Calculated properties

According to r2SCAN+rVV10, adsorbed TMA on clean nickel (100) (1.04 intact molecules per nm²) (remark: this method missed its lab check; counts from the monomer, though the vapour can be largely dimers; at best metastable, as a reacted form is lower in r2SCAN+rVV10) has an adsorption energy, negative when adsorption is favourable of -2.17 eV.

At the HSE06 level, W on Hf's site in monoclinic HfO2 [P21/c] (in its lowest form at each charge) (remark: not checked against measurements) shows a ΔE_form at ε_vol = -1.5% (hydrostatic), q = +2, E_F at VBM of -109 meV, a ΔE_form at ε_vol = +1.5% (hydrostatic), q = +2, E_F at VBM of 66 meV, a change in defect formation energy at -2% biaxial strain in the (001) plane for charge state +2, with the Fermi level at the VBM of -421 meV, a change in defect formation energy at +2% biaxial strain in the (001) plane for charge state +2, with the Fermi level at the VBM of 223 meV, a change in defect formation energy at -1% strain under uniaxial stress along [100], charge state +2, Fermi level at the VBM of -104 meV and a change in defect formation energy at +1% strain under uniaxial stress along [100], charge state +2, Fermi level at the VBM of 98 meV.

At the a mean-field microkinetic model on RPBE//rev-vdW-DF2 (worse than guessing on published processes) level, thermal atomic layer deposition of Mo on Mo(110) using Mo(PF3)6 and 1,3-cyclohexadiene (doses: 10 Pa for 2 s then 100 Pa for 10 s, with 5 s purges, chd: 1,3-cyclohexadiene) (remark: this model missed its lab check; no growth of Mo, with solid Mo2C favoured; that may be false, as this functional puts deposition too far uphill) shows a net Mo growth per cycle at 100 °C of 0.00 atoms/nm², a net Mo growth per cycle at 200 °C of 0.00 atoms/nm², a net Mo growth per cycle at 300 °C of 0.00 atoms/nm² and a net Mo growth per cycle at 400 °C of 0.00 atoms/nm².

At the PBEsol level, interstitial As in zinc-blende gallium phosphide [F-43m] (at the global minimum of its migration energy profile) (remark: a rival form or path lies close; not checked against measurements) shows a lowest principal value of the elastic dipole tensor for q = -1, E_F = E_VBM (positive = expansive) of 9.2 eV, a P_2 (principal elastic dipole components ordered P_1 ≤ P_2 ≤ P_3, positive = expansive), q = -1, E_F = E_VBM of 12.5 eV and a most positive principal value of the elastic dipole tensor for charge state -1, Fermi level pinned at the VBM (positive for an expansive defect) of 18.0 eV.

At the r2SCAN+rVV10 level, the reaction [C2H2N3]H* + HfCp(NMe2)3 → [C2H2N3]Hf(C5H5)(NMe2)2* + HNMe2 (HfCp(NMe2)3 = (cyclopentadienyl)tris(dimethylamido)hafnium) at a full inhibitor layer of 1,2,4-triazole (bound by triazole → C2H3N3*; 3.8 per nm²), less one molecule per cell, on clean Ru(0001) surface (1.57 nm² periodic slab model) (remark: not checked against measurements) shows a final-state energy with products adsorbed, relative to reactants at infinite separation of -1.78 eV.

At the RPBE on r2SCAN+rVV10 geometries level, single lithium adatom on a suspended pristine graphene membrane (remark: the same calculation in r2SCAN+rVV10 missed its lab check) shows an E_bind at the most favourable binding site, free-atom reference, positive when bound of 1.03 eV and a saddle-point energy for passing through, measured from the free-atom limit of 6.63 eV.

At the ωB97M-V//ωB97X-D3(BJ) level, gaseous GaH(NEtMe) (name: (ethylmethylamido)hydridogallium) shows a Ga 4p component of the MO hosting the attached electron after geometry relaxation of the anion of 48 %, a Ga 4s component of the MO hosting the attached electron after geometry relaxation of the anion of 29 %, a H 1s component of the MO hosting the attached electron after geometry relaxation of the anion of 16 % and an rms radius of the anion orbital holding the extra electron after geometry relaxation of 2.0 Å.

According to transition-state theory on r2SCAN+rVV10, a single Al adatom on Cu(111) under 1.5% of biaxial tension (remark: not checked against measurements; only a scale, as the barrier is under 3 kT) has a Γ_hop per path in the easiest direction at 25 °C of 4.2e+11 s⁻¹, a Γ_hop per path in the easiest direction at 100 °C of 6.1e+11 s⁻¹, a Γ_hop per path in the easiest direction at 250 °C of 9.2e+11 s⁻¹ and a Γ_hop per path in the easiest direction at 400 °C of 1.2e+12 s⁻¹.

According to CCSD(T)//PBE0-D3(BJ), the gas-phase reaction Rh(MeCp)(CO)2 → Rh(MeCp)(CO) + CO (remark: not checked against measurements; a ground state's spin is unsure) has a bond dissociation enthalpy (BDE) at 298 K of 222.3 kJ mol⁻¹.

According to r2SCAN, the P-H pair (P_Ge–H_i) in zinc-blende SiGe (ordered alloy, q = 0) has an atoms-in-molecules (AIM) charge of one germanium atom 6.1 Å from the defect's center of -0.38 e.

At the HSE06 on r2SCAN geometries level, an O atom (neighbours Ga at 1.84 Å (which has 5 O), Ga at 1.86 Å (4 O), Ga at 1.88 Å (5 O); 2.57 Å from the defect) at interstitial H (charge -1; as H on metal; nearest metals Ga at 1.6 Å, Ga at 2.8 Å, Ga at 2.9 Å, Ga at 3.0 Å and Ga at 3.2 Å) in amorphous-phase Ga2O3 (remark: such values missed their lab check; a learned potential made the glass; usually not the lowest form at this charge) shows a C_Q (e²qQ/h) of ¹⁷O of 3.77 MHz and a η_Q of 0.11.

At the r2SCAN+rVV10 on rescaled rev-vdW-DF2 geometries level, substitutional In at a site 2.2 Å below the W(110) surface (remark: the same calculation in rev-vdW-DF2 missed its lab check on pure metals) shows a substitution energy of In for W (In referenced to gas-phase InH3 minus 3/2 H2, W to solid W) of -0.01 eV and an E_seg (vs. equivalent site 4.4 Å deep, negative when this site is preferred) of 0.17 eV.

At the BEEF-vdW on rescaled rev-vdW-DF2 geometries level, a single S-for-Co substitution 0.9 Å under the mixed Co–Si termination of CoSi(100) (off-site relaxation of S) (remark: the same calculation in rev-vdW-DF2 missed its lab check on pure metals; metastable, as the impurity lies lower away from the site) shows an E_seg (vs. equivalent site 4.3 Å deep, negative when this site is preferred) of -4.24 eV.

According to ωB97M-V//ωB97X-D3(BJ), GaCl(OH)2 → GaCl(OH) + OH (gas phase) (remark: not checked against measurements) has a bond cleavage energy at 0 K of 4.24 eV.

According to rev-vdW-DF2 on r2SCAN+rVV10 geometries, single Zr atom on free-standing pristine h-BN monolayer (remark: the same calculation in r2SCAN+rVV10 missed its lab check) has an E_bind at the most favourable binding site, free-atom reference, positive when bound of 1.09 eV and a saddle-point energy for passing through, measured from the free-atom limit of 3.82 eV.

According to ωB97M-V//r2SCAN+rVV10, the reaction In* + 3 F* + 2 CH4(g) → In vacancy + InF(CH3)2(g) + 2 HF(g) at a top In atom (originally bonded to 3 O and 3 F) on F-terminated bixbyite In2O3(111) (3.4 F nm⁻²) (in-plane supercell area: 1.78 nm2) (remark: r2SCAN+rVV10 missed its lab check on which materials etch) has an overall reaction energy per atom removed of 7.87 eV.

According to r2SCAN, one nitrogen atom captured by a single vacancy in cubic palladium [Fm-3m] (vacancies in thermal equilibrium, N2 partial pressure of 1 bar, neglecting compound formation) (remark: not checked against measurements; run without spin, though r2SCAN would give the crystal moments) has a log10 of the nitrogen solubility (atoms per host atom) at 100 °C of -32.5, a log10 of the nitrogen solubility (atoms per host atom) at 400 °C of -19.7 and a log10 of the nitrogen solubility (atoms per host atom) at 800 °C of -13.6.

At the r2SCAN+rVV10 level, h-BN-like Ga0.75Sc0.25N with 4.17% La substitution on the cation sublattice, layers constrained to be planar (σ = 0, single SQS configuration, Ga34Sc12La2N48) shows a mean Bader net atomic charge on gallium of 1.66 e, a mean Bader net atomic charge on scandium of 1.90 e, a mean Bader net atomic charge on lanthanum of 1.82 e and a mean Bader net atomic charge on nitrogen of -1.73 e.

At the RPBE//rev-vdW-DF2 level, the reaction CH3CHCHC* → CH2CHCHC* + H* on Al/Rh-terminated RhAl(110) (remark: not checked against measurements) shows an energy of reaction with all species adsorbed separately of 0.21 eV.

At the scalar-relativistic r2SCAN level, an isolated system of one neutral bromine atom and one neutral lead atom (lowest electronic state identified) shows a HOMO eigenvalue at an interatomic distance of 1.4 Å of -2.82 eV, a HOMO eigenvalue at an interatomic distance of 1.5 Å of -2.89 eV, a HOMO eigenvalue at an interatomic distance of 1.6 Å of -2.97 eV, a HOMO eigenvalue at an interatomic distance of 1.8 Å of -3.15 eV, a HOMO eigenvalue at an interatomic distance of 2 Å of -3.38 eV and a HOMO eigenvalue at an interatomic distance of 2.2 Å of -3.66 eV.

According to r2SCAN+rVV10, wurtzite GaN doped with 4.17% Nd on the cation sites (zero external stress, single Ga46Nd2N48 SQS cell, concerted ferroelectric switching via layered hexagonal geometry) (remark: 4f levels left out) has a transition-state volume per cation of 22.85 Å^3, a c/a ratio at the saddle point of 1.420 and a calculated bandgap (at the transition state) of 1.8 eV.

According to HSE06 on r2SCAN geometries, a Ga atom (bonded to 4 O; 3.87 Å from the defect) at an O vacancy holding two H (charge 0; as two H on metals; the missing O was bonded to 2 In, 1 Ga and 1 Zn; nearest metals In at 1.8 Å, Ga at 2.1 Å, Zn at 2.4 Å, In at 2.4 Å and In at 3.4 Å) in amorphous multicomponent oxide with In, Ga and Zn cations in a mole ratio of 2:3:1 (remark: such values missed their lab check; a learned potential made the glass) has a ⁷¹Ga quadrupole coupling C_Q (eQV_zz/h) of -16.1 MHz.

According to LAK on r2SCAN geometries, an O atom (bonded to 2 Ga and 1 Zn; 3.70 Å from the defect) at interstitial H (charge -1; as a hydroxyl; nearest metals Ga at 2.5 Å, In at 2.6 Å, Zn at 2.8 Å, In at 3.0 Å and In at 3.1 Å) in amorphous InGaZnO4 of low density (5.24 g/cm³) (remark: such values missed their lab check; a learned potential made the glass; metals trap two of the electrons, and in HSE06 such forms are almost never as stable as charge +1) has a C_Q (e²qQ/h) of ¹⁷O of 4.64 MHz.

According to PBEsol, wurtzite GaN doped with 16.7% La on the cation sites (zero stress, one Ga40La8N48 SQS supercell, best unconstrained minimum-energy path found for switching 48 f.u.) (remark: not checked against measurements) has a ferroelectric switching barrier of 62.9 meV per formula unit.

At the DD-PBE0 on HSE06 geometries level, the Au-O pair (Au_Si–O_i) in c-silicon (charge 0, spin 1/2, about Cs symmetry, nucleus: Si with 4 Si at 2.36 Å, 3.83 Å from the atom with the most spin, mean of 2 alike) (remark: the isotropic part lacks core polarization) shows a Si-29 contact hyperfine constant of -21.7 MHz and an axial component b of the ²⁹Si hyperfine tensor (A∥ = a + 2b) of -4.39 MHz.

According to scalar-relativistic r2SCAN, an isolated system of one neutral silicon atom and one neutral rhenium atom (most stable electronic state found, plus sign indicates excess positive charge on the Re side) has a dipole moment with the atoms 2 Å apart of 2.08 D.

According to r2SCAN-D4//ωB97X-D3(BJ), InH2(NH3) → InH2 + NH3 (gas phase) (remark: not checked against measurements) has a bond cleavage energy at 0 K of 0.62 eV.

According to r2SCAN+rVV10, OH/α-cristobalite SiO2(101) with 4.9 F nm⁻² (0.61 intact molecules per nm²) has a net charge of the adsorbed species by Bader partitioning of -0.02 e, a VL shift upon adsorption of -0.24 eV and an absolute net spin population of the adsorbate from Hirshfeld analysis of 0.94 μ_B.

According to LAK on r2SCAN geometries, a Zn atom (bonded to 4 O; 3.83 Å from the defect) at an O vacancy (charge +2; the missing O was bonded to 4 Zn; nearest metals Zn at 2.1 Å, Zn at 2.5 Å, Zn at 2.6 Å, Zn at 2.7 Å and Zn at 3.7 Å) in amorphous ternary oxide containing indium and zinc in a mole ratio of 1 to 5 (remark: such values missed their lab check; a learned potential made the glass; includes a lasting rearrangement of the glass) has a ⁶⁷Zn NMR quadrupolar coupling parameter C_Q of -18.3 MHz.

According to RPBE, Heusler ScNi2Ga (remark: not checked against measurements) has a specific Sharvin conductance, (001) plane of 0.751 ×10¹⁵ S/m², a specific Sharvin conductance, (110) plane of 0.842 ×10¹⁵ S/m², a specific Sharvin conductance, (111) plane of 0.904 ×10¹⁵ S/m² and a direction-averaged specific Sharvin conductance of 0.837 ×10¹⁵ S/m².

According to ωB97M-V//ωB97X-D3(BJ), gas-phase OsCl homolysis to Os and Cl (remark: not checked against measurements; includes a large, rough spin-orbit shift) has a bond cleavage energy at 0 K of 3.53 eV.

At the r2SCAN-D4/SMD//B3LYP-D4 level, the reaction H2O + Ga(OH)2(OGaF(OH)(H2O))(H2O) → GaF(OH)2(H2O) + Ga(OH)3(H2O) in water (in pure water, 1 M undissociated molecules, continuum solvation only) (remark: checked against only a few measurements) shows a reaction Gibbs energy Δ_rG at 25 °C of 39.3 kJ mol⁻¹.